DFT results

According to DFT-r2SCAN, WRh2Pt (Ama2) has a worst-axis resistivity scaling figure of merit ρ0 × λ of 26.5 ×10⁻¹⁶ Ω m².

According to DFT-r2SCAN, Hf3CrB7 (Cmcm) has a density of states at the Fermi level of 0.15 per eV per atom.